Calculated properties

crystal; space group; system; theory; remark; result
Ba2CaPbZr4O12; I4/mmm; -; PBE; doubtful: it includes the strain energy of another functional's geometry; energy of formation -3.02 eV per atom
Na2TaNbO6; R3, #146; -; PBEsol; -; mean electron mass 0.61 electron masses
(100)-oriented InAl2P3 surface; I-4m2, #119; film thickness 4.0 Å; PBEsol; -; "mean distance to the nearest neighbour 2.332 Å; distance between the film's outermost nuclei 3.068 Å; shortest distance between two atoms 2.289 Å"
(11-20)-oriented GaAlNP surface; P3m1, #156; film thickness 8.7 Å; LDA; -; ionization potential 5.15 eV
potarite (PdHg); -; Ga-on-Hg substitution, 1 out of 16; r²SCAN; -; "lattice constant a 3.067 Å; lattice constant c 3.724 Å; mean distance from the doped site to its 12 nearest neighbours 2.846 Å; change in volume per atom -0.880 %"
(100)-oriented TaGa3 surface; I4/mmm, #139; film thickness 9.5 Å; PBEsol; -; surface energy 1.68 J/m²
Na2Ag3Cl5; C2/m; (010) surface, 3.9 Å film; HSEsol; -; calculated smallest direct gap 4.146 eV
cadmium hafnate; Cm, #8; -; HSE06@PBE; -; calculated band gap 3.73 eV